* TaPd₂Al [P4/mmm, No. 123]: LDA volume 14.5 Å³ per atom
* Y₂SeSTe [Imm2, No. 44]: LDA volume 28.8 Å³ per atom
* AlClIBr [P1, No. 1]: r2SCAN+D3(BJ) energy of formation -1.39 eV per atom
* Al4P2AsSb [I-42m]: rVV10 calculated smallest direct gap 1.111 eV
* ScIrSn [F4̄3m, No. 216]: mBEEF energy of formation -0.78 eV per atom
* GaSc₄N₅ [I4/m, No. 87]: SevenNet-l3i5 (machine-learned potential) shear modulus (Hill average) 121.5 GPa, Young's modulus (Hill average) 304.3 GPa, elastic constant C11 348.9 GPa, elastic constant C12 133.9 GPa, elastic constant C13 130.0 GPa, elastic constant C33 355.9 GPa
* NbVW [P-3m1], +5.4% shear strain between [0001] and [1-100]: PBEsol (remark: without LO-TO splitting) top optical phonon 276 cm⁻¹
* AuCu [Pmmn, No. 59]: r2SCAN (remark: doubtful: two programs disagree under PBEsol) lattice constant b 3.454 Å
* Zn₃Cd₂HgTe₆ [P3m1, No. 156]: PET-MAD-S 1.6 (machine-learned potential) elastic constant C44 15.76 GPa, Poisson's ratio (Hill average) 0.312, longitudinal speed of sound in a polycrystal 3.308 km/s, transverse speed of sound in a polycrystal 1.730 km/s, elastic Debye temperature 181.9 K
* Sr₄O₂I₃Br [Cm, No. 8]: PBEsol static permittivity 10.7
* GaAl₃As₃Sb [R3m, No. 160]: HSE06 calculated smallest direct gap 1.285 eV
* Hf₂RhPt₃ [P4mm, No. 99]: r2SCAN-L energy of formation -0.93 eV per atom
* Ag₂ZnSiS₂Se₂ [Fmm2, No. 42], on the lattice of Ag2CdSiS2Se2: HSE06 (remark: without LO-TO splitting) top optical phonon 451 cm⁻¹
* BiSbSTe2 [C2/m]: BEEF-vdW calculated band gap 0.22 eV
* CsK₄CuO₂S [P4/mmm, No. 123], on the lattice of RbK4CuO2S: MACE-MPA-0 (machine-learned potential) (remark: without LO-TO splitting) top optical phonon 658 cm⁻¹
* Zr6ZnSn [Pm-3]: SG4 energy of formation -0.29 eV per atom
* HfSnPt₂Se₈ [P2/m, No. 10]: rVV10 (remark: without LO-TO splitting) top optical phonon 220 cm⁻¹
* spinel ZnGa₂O₄ [Fd3̄m, No. 227], +1.5% uniaxial strain along [110]: r2SCAN energy relative to the unstrained cell 1.690 meV/atom, uniaxial stress, positive in tension 3.487 GPa
* BeHgZn₃S₅ [R3m, No. 160]: r2SCAN hole mass (harmonic mean over directions) 0.596 m_e
* Sr₃Ca₃SnS₈ [R3̄m, No. 166], +3% uniaxial strain along [11-20]: LDA calculated band gap 0.93 eV
* Sc₃N [R3̄c, No. 167]: MS1 calculated band gap 0.00 eV
* Y₄Si₃Ge [Cm, No. 8]: PBEsol energy of formation -0.94 eV per atom
* W2Mo2GeSi7 [P4mm]: MACE-MPA-0 (machine-learned potential) (remark: without LO-TO splitting) top optical phonon 404 cm⁻¹
* LaZnPO [R3̄m, No. 166], -4.5% uniaxial strain along [11-20], other dimensions held: PBEsol energy relative to the unstrained cell 22.52 meV/atom, uniaxial stress, positive in tension -9.245 GPa